Simulation summary

When Ta2WMo (#123) is calculated with r²SCAN, the N(E_F) is 0.69 per eV per atom.

We ran HSE06 on TiTaV2O6 (#1) and found that its maximum absolute local magnetic moment on V (atomic-sphere integration) is 2.12 μB and its maximum absolute local magnetic moment on Ti (atomic-sphere integration) is 0.67 μB.

We ran r²SCAN on La2PdAl2 (#12) and found that its 450 nm reflectance is 59 %, its 550 nm reflectance is 59 %, its 633 nm reflectance is 58 % and its 650 nm reflectance is 57 %.

We ran r²SCAN on YScMgAg (#216) and found that its mean atoms-in-molecules (AIM) basin volume for Y is 18.9 Å³, its mean atoms-in-molecules (AIM) basin volume for Sc is 15.5 Å³, its mean atoms-in-molecules (AIM) basin volume for Mg is 21.8 Å³ and its mean atoms-in-molecules (AIM) basin volume for Ag is 37.7 Å³.

When C16H8Br2N2 (#9) is calculated with r2SCAN+rVV10, the energy separation between the two highest valence bands is 0.04 eV.

When C7H8N2O8 (#2) is calculated with r2SCAN with spin–orbit coupling, the VB spin splitting is 0.00 meV, the coefficient α of the SOC-induced valence-band spin splitting is 0.00 eV Å, the conduction-band spin splitting Δ_c is 0.00 meV and the k-linear conduction-band spin-splitting coefficient is 0.00 eV Å.

When Mg2Cd2Te3Se (#5) is calculated with r2SCAN+rVV10 shifted to the HSE06 gap, the zero-frequency electronic refractive index is 2.42, the ε_∞ is 5.86, the refractive index at 589 nm is 2.64, the zero-frequency electronic birefringence Δn(0) is 0.006, the birefringence at 589 nm is 0.010 and the direct absorption onset at α = 1 μm⁻¹ is 2.40 eV.

We ran r²SCAN on Hf2ZrNbN (#123) and found that its Im ε_inter at ħω = 0.5 eV is 22, its Im ε_inter at ħω = 0.75 eV is 31, its Im ε_inter at ħω = 1 eV is 36, its Im ε_inter at ħω = 1.25 eV is 35, its Im ε_inter at ħω = 1.5 eV is 33 and its Im ε_inter at ħω = 2 eV is 20.

We ran r²SCAN on Ba11Bi9O30 (P-1) and found that its V/N is 16.8 Å³ per atom.

We ran r²SCAN on CeOS (P4/nmm) and found that its number of electrons in occupied 3p states per S atom is 4.5 and its centroid of the occupied S 3p PDOS (E_VBM = 0) is -1.96 eV.

We ran r2SCAN+rVV10 on Rb3LaDy2Te6 (#12) and found that its avg. Bader charge (Rb) is 0.78 e, its avg. Bader charge (La) is 1.76 e, its avg. Bader charge (Dy) is 1.80 e and its avg. Bader charge (Te) is -1.28 e.

When Tl5Se2Br (#140) is calculated with r2SCAN+rVV10, the shortest Tl–Se bond length is 3.04 angstrom and the shortest Tl–Br bond length is 3.23 angstrom.